## bare c-TaN(100) (distorted), reaction Hf(OiPr)4 → Hf(OiPr)3* + OiPr* (Hf(OiPr)4 = tetraisopropoxohafnium), supercell area of 1.54 nm²
r2SCAN+rVV10 results
remark: a structure isn't fully relaxed; the ideal slab's distortion is peculiar to this cell
atoms-in-molecules (AIM) charge of the reacting Ta atom at the transition state: 1.77 e
atoms-in-molecules (AIM) charge of the reacting Hf atom at the transition state: 2.41 e
atoms-in-molecules (AIM) charge of the reacting O atom at the transition state: -1.21 e